First-principles data

r2SCAN+D3(BJ)-ATM run on RbTlSe in R3m finished: E_form = -0.9 eV atom⁻¹
LC-ωPBE run on MgLi2I4 in C2/m finished: V/N = 33 Å3/atom
HSE06 hybrid DFT run on SnAlO3 in P-31m finished: calculated lowest direct band-gap energy E_dir = 3.468 eV
MACE-MPA-0 (machine-learned potential) run on SnAu2Y2 in Immm finished: E_form = -0.8 eV atom⁻¹
HSE06 hybrid DFT run on HgCsF in P4/nmm (remark: doubtful: it relaxed to a cell whose proportions differ from the given one's by over 8%) finished: calculated bandgap = 2.8 eV
sX-LDA run on CaP3 (calcium triphosphide) in C2/m, in the BaP3 lattice finished: calculated lowest direct band-gap energy E_dir = 1.245 eV
DFT (PBEsol) run on Ca3N2 (tricalcium dinitride) in P-3m1, -2.4% biaxial strain parallel to (10-10) (remark: without LO-TO splitting) finished: highest optical phonon frequency at Γ = 421 cm-1
HSE06+D3(BJ) run on MgBiSbF8 in Cm finished: G_VRH = 21.44 GPa, E_VRH = 57.07 GPa, largest normal-mode wavenumber at the simulation cell's Brillouin-zone center = 549.7 cm-1, ν (Hill average) = 0.331